Calculated properties

A (100) slab of ScMnSi (thickness: approx. 8 Å, indexing: ordered cell, substitution: Cr for outermost Mn) was studied in SOGGA, where its work function equals 3.8 eV.

Within r2SCAN, MoAl2(0 0 1) (Cmcm) (7.3 Å slab) is found to have a work function of 4.3 eV.

Within LDA, ordered CoSn0.5Ge0.5(0 1 0) (P2_1/c) (9.4 Å slab) is found to have a work function of 4.6 eV.

Within HSEsol, MgAu7Al2(1 1 0) (I4/mmm) (8.5 Å slab) is found to have a work function of 4.7 eV.

The (010) surface of Cu2Zn3 (Fdd2) (9.2 Å film) was studied in r2SCAN, where its work function equals 4.5 eV.

Within r²SCAN+SOC, BaLaAu4(1 0 0) (I-4m2) (4.2 Å slab) is found to have a work function of 3.3 eV.

BaCuSnSb(1 0 0) (Cmcm) (11.8 Å slab) was studied in r²SCAN+rVV10, where its work function equals 3.4 eV.

Within PBEsol, C14 TaV2(10-10) (4.4 Å slab) is found to have a work function of 4.3 eV.

Within SG4, V5Ge(1 0 0) (Cmmm) (6.2 Å slab) is found to have a work function of 4.8 eV.

Within rVV10+SOC, a sheet of NpOI (P4/nmm) (1 layer) (remark: doubtful) is found to have a work function of 3.8 eV.

Within PBEsol, a (110) slab of Fe5O8 (thickness ~10 Å, Se replacing the outermost O atoms) is found to have a work function of 5.5 eV.

Within MS0, YZrAs(1 0 0) (P4/nmm) (8.1 Å slab) is found to have a work function of 3.6 eV.

Within r2SCAN, Pt4Cu5(1 0 0) (I4/mmm) (15.8 Å slab) is found to have a work function of 4.8 eV.

Within PBEsol, a phosphorus-on-sulfur substitution (PS) in a sheet of NbS2 (sublattice concentration 1/24) is found to have a work function of 5.4 eV.

When Ti (P63/mmc) is measured, the work function is 4.3 eV (approximate value). Within r2SCAN, Ti(11-20) (R-3m) (4.3 Å slab) is found to have a work function of 3.3 eV.

Within vdW-DF2, Ba2As(1 1 0) (Fm-3m) (10.9 Å slab) is found to have a work function of 1.2 eV.

Within r²SCAN+SOC, a sheet of TaS2 is found to have a work function of 5.1 eV.

A platinum-on-palladium substitution (PtPd) in a sheet of FePd2O6 (sublattice concentration 1/8) was studied in r²SCAN+rVV10 (remark: doubtful: the cells may be in different spin or electronic states, so their differences needn't come from the stated change), where its work function equals 7.1 eV.

Within SOGGA, Mg3RhCu2In3(10-10) (P-62m) (19.7 Å slab) is found to have a work function of 4.1 eV.

A (100) slab of Th2NSbO (roughly 10 angstroms thick) was studied in HISS, where its work function equals 3.0 eV.

Within HSE06, Hf3Zr3GaBi2(10-10) (P-62m) (13.2 Å slab) is found to have a work function of 3.6 eV.

Y4Ru2Ag(10-11) (R-3m) (8.2 Å slab) was studied in HSE06, where its work function equals 2.4 eV.

A (110) film of LuCd (about 13 Å thick, with Hg for the outermost Cd) was studied in HISS+SOC, where its work function equals 3.9 eV.

Within r2SCAN, Ti8Si(1 0 0) (I4/mmm) (4.3 Å slab) is found to have a work function of 3.4 eV.